According to PBE0-D3(BJ)//ωB97X-D3(BJ), the gas-phase ion-pair formation e⁻ + Al(NEtMe2) → Al⁻ + NEtMe2⁺ + e⁻ (remark: not checked against measurements) has a thermochemical onset at 0 K of 7.67 eV.
At the B2GP-PLYP-D3(BJ)//ωB97X-D3(BJ) level, e + SiHCl$_2$I → I + SiHCl$_2$+ + 2e (dissociative ionization, gas phase) (remark: not checked against measurements) shows a thermochemical onset at 0 K of 10.88 eV.
At the PBE0-D3(BJ)//ωB97X-D3(BJ) level, the ionizing collision of an electron with a free GeF$_3$ molecule producing GeF$_2$ + F⁺ + 2e (remark: not checked against measurements) shows a thermochemical onset at 0 K of 20.28 eV.
At the ωB97M-V//ωB97X-D3(BJ) level, the gas-phase ion-pair formation e⁻ + Ir(C5Me5)(CO) → Ir(CO)⁻ + C5Me5⁺ + e⁻ (remark: not checked against measurements; far from the other functionals; a ground state's spin is unsure) shows a thermochemical onset at 0 K of 9.22 eV.
According to r²SCAN-D4//ωB97X-D3(BJ), the gas-phase DEA reaction CFBr$_2$ + e⁻ → CBr$_2$ + F⁻ (remark: not checked against measurements) has a thermochemical onset at 0 K of 1.12 eV.
At the PBE0-D3(BJ)//ωB97X-D3(BJ) level, electron-attachment-induced NCO loss from gas-phase Zr(NCO)$_4$ giving Zr(NCO)$_3$⁻ (remark: not checked against measurements; a ground state's spin is unsure) shows a thermochemical onset at 0 K of 3.71 eV.
According to CCSD(T)//ωB97X-D3(BJ), the gas-phase dissociative electron attachment e⁻ + P(CF3) → P + CF3⁻ (remark: not checked against measurements) has a thermochemical onset at 0 K of 0.78 eV.
At the CCSD(T)//ωB97X-D3(BJ) level, the ionizing collision of an electron with a free SiHF$_3$ molecule producing SiF$_3$ + H⁺ + 2e (remark: not checked against measurements) shows a thermochemical onset at 0 K of 17.89 eV.
At the B2GP-PLYP-D3(BJ)//ωB97X-D3(BJ) level, electron-impact ion-pair formation from gas-phase AsOF giving AsO⁺ and F⁻ (remark: not checked against measurements) shows a thermochemical onset at 0 K of 9.68 eV.
At the B2GP-PLYP-D3(BJ)//ωB97X-D3(BJ) level, the reaction CuCl(N$_2$)(g) + e⁻ → CuCl(g) + N$_2$⁺(g) + 2e⁻ (remark: not checked against measurements) shows a thermochemical onset at 0 K of 16.73 eV.
At the B2GP-PLYP-D3(BJ)//ωB97X-D3(BJ) level, the gas-phase dissociative ionization e⁻ + GaH(NEtMe) → GaH⁺ + NEtMe + 2 e⁻ (remark: not checked against measurements) shows a thermochemical onset at 0 K of 10.07 eV.
According to PBE0-D3(BJ)//ωB97X-D3(BJ), the capture of a free electron by vapor-phase Co(CO)(NO)(PF3) with dissociation to Co(NO)(PF3)⁻ + CO (remark: not checked against measurements) has a thermochemical onset at 0 K of -0.01 eV.